Calculations on interstitial Ir in wurtzite GaN (P63mc) (charge 0, spin 1/2, about Cs symmetry, nucleus: Ga with 4 N at 1.95 to 1.99 Å and 1 Ir at 2.58 Å, 2.58 Å from the atom with the most spin, mean of 2 alike) with r2SCAN on HSE06 geometries (remark: the isotropic part lacks core polarization; in a test radical the isotropic part was over 25% off the all-electron value) yield an isotropic hyperfine parameter a(⁶⁹Ga) of -14.0 MHz and an axial hyperfine coupling constant b of ⁶⁹Ga (with A∥ = a + 2b) of 0.62 MHz.